First-principles data

| Crystal | Symmetry | Method | Result |
|---|---|---|---|
| orthorhombic Rb2Te3 | #62 | r2SCAN, of the electrons alone, at long wavelengths | optical refractive index 2.641; linear birefringence 1.338 |
| tetragonal Th2SrN2F4 | #139 | r2SCAN+rVV10 | ε(0) 14.4 |